When K₂AgEuCl₆ (space group R-3m) is calculated with r2SCAN+rVV10, the net magnetization is 0.60 μB per atom. When HfVSe₄ (space group C2/m) is calculated with r2SCAN+rVV10, the net magnetization is 0.19 μB per atom. When Fe₂OBr₂ (space group Fddd) is calculated with r2SCAN+U, the net magnetization is 0.00 μB per atom. When Li₃Mg₂PuO₆ (space group C2/m) is calculated with r2SCAN+U, the net magnetization is 0.00 μB per atom. When KMnPSe₅ (space group C2/m) is calculated with r2SCAN+rVV10, the net magnetization is 0.00 μB per atom. When Co3Ni3Si2 (space group R3m) is calculated with DFT-r2SCAN, the net magnetization is 0.68 μB per atom. When La₂Ni₃PtGa₄ (space group P-4m2) is calculated with DFT-r2SCAN, the net magnetization is 0.00 μB per atom. We ran DFT-r2SCAN on Hf2FeCu3Al2 (space group P3m1) and found that its net magnetization is 0.00 μB per atom.